Calculated properties

Crystal & Space group & Case & Theory & Remark & Result & experimental value \\
\hline
W2MoN3 & P3m1 & neutral Mo vacancy (site 2 of 2), 48-atom cell, from the pure elements & PET-OMat-S (machine-learned potential) & - & formation energy 1.74 eV & - \\
TaPbSe2 & P-6m2 & W substituting for Ta, 25% W & r2SCAN meta-GGA & - & lattice constant a 3.443 Å; lattice constant c 9.434 Å; mean distance from the doped site to its 6 nearest neighbours 2.560 Å; change in volume per atom -1.095 % & - \\
Hf$_5$Al$_2$C$_3$ & No. 166 & Nb-for-Hf substitution (site 3 of 3), with 20% niobium & DFT (PBEsol) & - & density of states within about 0.4 eV of the Fermi level 0.308 states/eV per atom & - \\
TiMo & No. 65 & (010) face, 13.9 Å thick layer & revPBE & - & density of states within about 0.2 eV of the Fermi level 1.272 states/eV per atom & - \\
GeSi$_2$N$_4$ & No. 11 & (010) face, 4.4 Å thick layer & DFT-LDA & - & ionization energy 6.11 eV & - \\
cubic Laves phase HfZn$_2$ & - & Ti-for-Hf substitution, substituted fraction x = 1/8 & MACE-MPA-0 (machine-learned potential) & - & substitution energy 0.05 eV & - \\
Ge5Si3C2 & Cm & (010) surface, 3.7 Å film & DFT (PBE) & - & ionization energy 4.99 eV & - \\
WSn2 & P6222 & - & DFT (PBE) & - & volume 20.0 Å³ per atom & - \\
Sb$_2$TeSe$_2$ & - & atomically thin sheet & PBE+D3 & - & ionization energy 5.14 eV & - \\
YAl$_2$InN$_4$ & No. 47 & - & DFT (PBEsol) & - & density 5.768 g/cm³; mean distance to the nearest neighbour 2.222 Å; lattice constant a 3.181 Å; lattice constant b 4.528 Å; lattice constant c 6.270 Å; mean distance from Y to its 6 nearest neighbours 2.263 Å & - \\
InGa$_2$As$_3$ & No. 156 & C-for-As substitution (site 5 of 6), substituted fraction x = 1/18 & DFT (PBE) & - & substitution energy 2.42 eV & - \\
PdAu2Cu5 & P4/mmm & Mg substituting for Au (next to 8 Cu and 4 Pd), 1 in 8 & DFT-LDA & - & density of states within about 0.4 eV of the Fermi level 0.284 states/eV per atom & - \\
Na$_2$HgO$_2$ & No. 139 & (110) face, 7.4 Å thick layer & PBE0@PBE & - & ionization energy 6.51 eV & - \\
Cd$_2$HgZn$_2$Se$_3$S$_2$ & No. 8 & - & DFT (PBEsol) & - & formation energy -0.54 eV per atom & - \\
ordered WS$_{1.5}$Se$_{0.5}$ & - & neutral Se antisite on the S site (site 2 of 3) in a sheet, 36-site supercell & HSE06@PBE & - & calculated widest gap near the Fermi level 2.431 eV; calculated gap between filled and empty levels 2.431 eV & - \\
ZrO2 & - & (010) film, about 8 Å thick & HSE06@PBE & - & calculated band gap 3.56 eV & - \\
C15 ZrMo$_2$ & - & Ti-for-Zr substitution, substituted fraction x = 1/8 & DFT (PBE) & - & substitution energy 0.47 eV & - \\
Ca3CTe & Pm-3m & - & DFT (PBE) & doubtful & shear modulus (Hill average) 38.01 GPa; Young's modulus (Hill average) 86.58 GPa; elastic constant C11 97.39 GPa; elastic constant C12 11.24 GPa; elastic constant C44 34.96 GPa; Poisson's ratio (Hill average) 0.139 & - \\
KCuBi$_2$O$_6$ & No. 155 & - & DFT (PBEsol) & doubtful: it includes the strain energy of another functional's geometry & formation energy -0.90 eV per atom & - \\
MgCd$_2$ZnS$_2$O$_2$ & No. 38 & (110) face, 5.2 Å thick layer & SevenNet-l3i5 (machine-learned potential) & - & surface energy 0.64 J/m² & - \\
rock-salt HfN & No. 225 & - & DFT (PBEsol) & - & formation energy -1.98 eV per atom & formation enthalpy -88.2 kcal/mol (B1, 298 K) \\
HfTaSe$_4$ & No. 10 & - & PBE+D3(BJ) & - & formation energy -1.04 eV per atom & - \\
CrFeO$_3$ & No. 148 & neutral Cr vacancy, 40-site supercell & DFT (PBE) & - & net spin moment of the cell 18 μB; largest spin moment on one atom 3.797 μB & - \\
Ge$_3$C & No. 186 & - & DFT (PBEsol) & - & volume 17.1 Å³ per atom & - \\